Calculated properties

Hg₃Zn₃Te₂SSe₃ [P31m, no. 157] by GGA-PBE (remark: doubtful) → polycrystalline shear modulus in the Voigt-Reuss-Hill approximation 16.04 GPa, E_Hill 42.93 GPa, Poisson's ratio from the Hill-averaged bulk and shear moduli 0.339, vL (polycrystal) 3.185 km s⁻¹, shear sound speed (polycrystalline) 1.573 km s⁻¹, Debye temperature ΘD from the average sound velocity 172.7 K
VSn2MoO8 [Imm2] by PET-OMat-S (machine-learned potential) → polycrystalline shear modulus in the Voigt-Reuss-Hill approximation 82.29 GPa, E_Hill 216.5 GPa, frequency of the highest optical mode at Γ in the computed cell 784.5 1/cm, formation energy referenced to the Immm phases of V₃MoO₈ and Sn₃MoO₈ 19.20 meV atom⁻¹, Poisson's ratio from the Hill-averaged bulk and shear moduli 0.315, vL (polycrystal) 7.145 km s⁻¹
FeCoPd₂ [Pmmm, no. 47] by PET-OMat-S (machine-learned potential) → polycrystalline shear modulus in the Voigt-Reuss-Hill approximation 74.65 GPa, E_Hill 192.1 GPa, Poisson's ratio from the Hill-averaged bulk and shear moduli 0.286, vL (polycrystal) 4.987 km s⁻¹, shear sound speed (polycrystalline) 2.728 km s⁻¹, Debye temperature ΘD from the average sound velocity 379.8 K
GaAlP2 [P-4m2] by PET-OMat-S (machine-learned potential) → polycrystalline shear modulus in the Voigt-Reuss-Hill approximation 48.44 GPa, E_Hill 120.4 GPa, elastic stiffness c11 151.6 GPa, elastic stiffness c12 27.48 GPa, elastic stiffness c13 55.55 GPa, elastic stiffness c33 123.0 GPa
ZrTiSn2 [Pmn21] by PET-MAD-S 1.6 (machine-learned potential) → polycrystalline shear modulus in the Voigt-Reuss-Hill approximation 48.55 GPa, E_Hill 124.8 GPa, Poisson's ratio from the Hill-averaged bulk and shear moduli 0.285, vL (polycrystal) 4.742 km s⁻¹, shear sound speed (polycrystalline) 2.601 km s⁻¹, Debye temperature ΘD from the average sound velocity 309.1 K
Y2Sc2In3N7 [Imm2] by PET-OMat-S (machine-learned potential) → polycrystalline shear modulus in the Voigt-Reuss-Hill approximation 94.21 GPa, E_Hill 236.6 GPa, Poisson's ratio from the Hill-averaged bulk and shear moduli 0.255
Hf₂Ni₈As₃P [Amm2, no. 38] by PET-OMat-S (machine-learned potential) → polycrystalline shear modulus in the Voigt-Reuss-Hill approximation 65.77 GPa, E_Hill 175.6 GPa, frequency of the highest optical mode at Γ in the computed cell 379.2 1/cm, formation energy referenced to the P42/mnm phases of HfNi₄As₂ and HfNi₄P₂ 3.495 meV atom⁻¹, Poisson's ratio from the Hill-averaged bulk and shear moduli 0.335, vL (polycrystal) 5.179 km s⁻¹
Sc₄AlGaN₆ [C2/m, no. 12] by PET-OMat-S (machine-learned potential) → polycrystalline shear modulus in the Voigt-Reuss-Hill approximation 128.7 GPa, E_Hill 318.1 GPa, frequency of the highest optical mode at Γ in the computed cell 645.2 1/cm, formation energy referenced to the Immm phases of Sc₂AlN₃ and Sc₂GaN₃ -1.338 meV atom⁻¹, Poisson's ratio from the Hill-averaged bulk and shear moduli 0.236, vL (polycrystal) 8.987 km s⁻¹
IrCuGe₂ [Pnnm, no. 58] by PET-MAD-S 1.6 (machine-learned potential) → polycrystalline shear modulus in the Voigt-Reuss-Hill approximation 70.76 GPa, E_Hill 183.3 GPa
Ca₆SnGeO₂ [Fm-3m, no. 225] by GGA-PBE (remark: doubtful) → polycrystalline shear modulus in the Voigt-Reuss-Hill approximation 46.69 GPa, E_Hill 109.3 GPa, Poisson's ratio from the Hill-averaged bulk and shear moduli 0.170, vL (polycrystal) 5.828 km s⁻¹, shear sound speed (polycrystalline) 3.674 km s⁻¹, Debye temperature ΘD from the average sound velocity 427.9 K
Mg2Zn2SSeTe2 [Pm] by PET-OMat-S (machine-learned potential) → polycrystalline shear modulus in the Voigt-Reuss-Hill approximation 18.57 GPa, E_Hill 48.92 GPa, frequency of the highest optical mode at Γ in the computed cell 321.1 1/cm, formation energy referenced to the Pm phases of Mg₄SSeTe₂ and Zn₄SSeTe₂ 23.66 meV atom⁻¹, Poisson's ratio from the Hill-averaged bulk and shear moduli 0.317, vL (polycrystal) 4.098 km s⁻¹
tetragonal strontium titanium oxide [I4/mcm, no. 140] by rigid-ion Morse (force field) (remark: doubtful) → polycrystalline shear modulus in the Voigt-Reuss-Hill approximation 96.28 GPa, E_Hill 242.7 GPa, elastic stiffness c11 316.3 GPa, elastic stiffness c12 64.47 GPa, elastic stiffness c13 125.9 GPa, elastic stiffness c33 255.3 GPa; vs experimental value: SrTiO3 (Pm-3m): shear modulus = 116.8 GPa, Young's modulus = 267 GPa